Within HSE06, the (001) surface of Tl2HgBr4 [C2/m] (7.4 Å slab) is found to have a theoretical smallest valence-to-conduction band gap at the same k-point of 3.488 eV.

Within r2SCAN, the (10-11) surface of Pd4Ag [R-3m] (4.8 Å slab) is found to have a theoretical bandgap of 0.00 eV.

A (001) film of Y5AuTe4 (about 9 Å thick (on the ordered crystal's own axes)) was studied in r2SCAN, where its WF equals 3.11 eV.

The (11-20) surface of Ta4Al2CN [P-3m1] (7.5 Å slab) was studied in r2SCAN, where its surface energy σ equals 2.69 J/m2.

The point defect Mn(Pt) in CoPt3 [Pm-3m] (on 1 of 24 sublattice sites) was studied in PBEsol, where its DOS within ~0.4 eV of E_F equals 1.308 states/eV per atom, its near-E_F spin polarization equals -38.54 %, its total magnetic moment per cell equals 25.14 μ_B and its largest local magnetic moment (spin contribution) equals 3.315 μ_B.

The neutral point defect v(Y) (3-fold site) in Y8GaTe4S3 [R-3m] (32-atom supercell) was studied in HSE06, where its DOS within ~0.4 eV of E_F equals 0.311 states/eV per atom.

A neutral Ni vacancy (next to 4 Ni and 8 Pt) in NiPt [C2/m] (32-atom cell, Ni-rich) was studied in HSE06 (remark: doubtful: it includes the strain energy of another functional's geometry), where its E_f equals 1.07 eV.

Within PBEsol, the point defect Cu(Sn) in SnGe6Se3Te4 [Cm] (on 1 of 4 sublattice sites) is found to have an a-axis length of 7.295 Å, a unit cell dimension b of 4.053 Å, a lattice parameter c of 23.61 Å, a mean distance between the dopant and its 6 nearest neighbours of 2.926 Å and a ΔV_atom/V_atom of -0.898 %.

Within PBEsol, the (101) surface of Y5CuGa4 [P4/mmm] (10.2 Å slab) is found to have a theoretical bandgap of 0.00 eV.

The neutral point defect v(Y) (next to 1 Ga and 7 Zn) in Y4Zn3Ga [R-3m] (32-atom supercell, referenced to the pure elements) was studied in OFR2 (remark: doubtful: it includes the strain energy of another functional's geometry), where its E_f equals 2.42 eV.

Within optB86b-vdW, Ca2PtPdSn4 [Amm2] is found to have a DOS within ~0.4 eV of E_F of 0.356 states/eV per atom.

Within AM05, the neutral point defect v(Sn) (14-fold site) in Nb4Sn3 [I4/mmm] (supercell of 35 atoms, under niobium-rich conditions) (remark: doubtful: it includes the strain energy of another functional's geometry) is found to have an E_f of 2.30 eV.

A film, in (100) orientation, of CaRuCuSi2 (about 8 Å thick, with magnesium in place of the outermost calcium) was studied in BLYP, where its DOS within ~0.2 eV of E_F equals 0.631 states/eV per atom.

Within HSE06+D3, an ultrathin sheet of WMo2SSe5 [Cm] (number of layers: 2) is found to have a mean nearest-neighbor separation of 2.469 Å, a vertical height h between the lowest and highest atoms of 9.960 Å and an avg. interlayer spacing of 6.585 Å.

Within GAM, the (110) surface of Ni2AgCu5 [Pmm2] (6.2 Å slab) (remark: doubtful: it includes the strain energy of another functional's geometry) is found to have a surface energy σ of 1.22 J/m2.

Within PBEsol, V4Ru4Ni5 [I4/m] is found to have a DOS within ~0.4 eV of E_F of 0.985 states/eV per atom, a G_Hill of 98.48 GPa, a VRH-averaged elastic modulus E of 261.2 GPa, a second-order elastic constant C11 of 346.2 GPa, a second-order elastic constant C12 of 194.8 GPa and a second-order elastic constant C13 of 212.3 GPa.